DFT results

| crystal | space group | case | method | remark | result |
|---|---|---|---|---|---|
| α-quartz SiO2 | P3221 | B on Si's site next to Mg on Si's site, in its lowest form at each charge | DFT-HSE06 | the supercell may bias an open shell's anisotropy; not checked against measurements | ∂E^f/∂ε_biax, (001) plane, tensile ε > 0, q = -2, EF = VBM -32 meV/%; minimum ∂E_form/∂ε over orientations, uniaxial tension along [100] with lateral relaxation, charge state -2, Fermi level at Ev -46 meV/%; max ∂E_form/∂ε for [100] uniaxial stress, tension positive, maximum taken over orientations, charge state q = -2, εF = VBM 29 meV/% |
| hafnon (HfSiO4) | - | Y_Hf-Y_Hf complex, minimum-energy configuration at every charge state | DFT-HSE06 | the supercell may bias an open shell's anisotropy; not checked against measurements | biaxial strain coefficient of the formation energy, (001) plane, tensile strain positive, charge state q = 0 -384 meV/%; dE_f/dε for uniaxial stress ∥ [100] (ε > 0 in tension, q = 0, min. over orientations) -231 meV/%; strain derivative of the defect formation energy for uniaxial stress along [100] (tensile strain positive), charge state 0, maximum over defect orientations -134 meV/% |
| argutite (GeO2) | - | Os_Ge, minimum-energy configuration at every charge state | DFT-r2SCAN | the supercell may bias an open shell's anisotropy; not checked against measurements | biaxial strain coefficient of the formation energy, (001) plane, tensile strain positive, charge state q = 0 -38 meV/%; strain derivative of the defect formation energy under uniaxial tension along [100], charge state 0 -10 meV/% |
| monoclinic HfO2 | P21/c | Sc on Hf's site next to W on Hf's site, in its lowest form at each charge | DFT-HSE06 | the supercell may bias an open shell's anisotropy; not checked against measurements | biaxial strain coefficient of the formation energy, (001) plane, tensile strain positive, charge state q = 0 93 meV/%; strain derivative of the defect formation energy under uniaxial tension along [100], charge state 0 29 meV/% |
| zircon-type ZrSiO4 | - | La_Zr-Vac_O complex, minimum-energy configuration at every charge state | DFT-HSE06 | the supercell may bias an open shell's anisotropy; not checked against measurements | ∂E^f/∂ε_biax, (001) plane, tensile ε > 0, q = -2, EF = VBM -192 meV/%; minimum ∂E_form/∂ε over orientations, uniaxial tension along [100] with lateral relaxation, charge state -2, Fermi level at Ev -132 meV/%; max ∂E_form/∂ε for [100] uniaxial stress, tension positive, maximum taken over orientations, charge state q = -2, εF = VBM -52 meV/% |
| α-Al2O3 | - | Mg_Al-Vac_Al complex, minimum-energy configuration at every charge state | DFT-r2SCAN | the pair may not be bound; the supercell may bias an open shell's anisotropy; not checked against measurements | ∂E^f/∂ε_biax, (001) plane, tensile ε > 0, q = -2, EF = VBM -309 meV/%; minimum ∂E_form/∂ε over orientations, uniaxial tension along [100] with lateral relaxation, charge state -2, Fermi level at Ev -129 meV/%; max ∂E_form/∂ε for [100] uniaxial stress, tension positive, maximum taken over orientations, charge state q = -2, εF = VBM -85 meV/% |
| monoclinic ZrO2 | - | Mg_Zr-Nb_Zr complex, minimum-energy configuration at every charge state | DFT-r2SCAN | the pair may not be bound; the supercell may bias an open shell's anisotropy; not checked against measurements | ∂E^f/∂ε_biax, (001) plane, tensile ε > 0, q = -3, EF = VBM -85 meV/%; formation energy change per unit tensile strain under [100] uniaxial stress, q = -3, EF at the valence band maximum -134 meV/% |